Simulation summary

| Crystal | Space group | Theory | Result |
|---|---|---|---|
| Al2As2Na2O | #187 | DFT (r2SCAN) | V/N 19 Å^3/atom |
| Br2Cs2GeI4 | #44 | hybrid DFT (HSE06) | calculated band gap 0.4 eV |
| Os3Si2WZr3 | #189 | DFT (r2SCAN) | density 11.97 g cm⁻³; cohesive energy 7.17 eV atom⁻¹; DOS at the Fermi level 0.45 per eV per atom |
| AsLu3Se4Tl2 | #166 | r2SCAN, on the structure from r2SCAN+rVV10 | ion-clamped dielectric constant from the r2SCAN meta-GGA 8.60 |